First-principles data

MoSi2 in I4/mmm, No. 139, Cr_Mo at the (110) stacking fault, with a shift of 1/4[1-11]
functional: r2SCAN
remark: not checked against measurements
segregation energy (on the site nearest the fault plane, negative if bound): -0.122 eV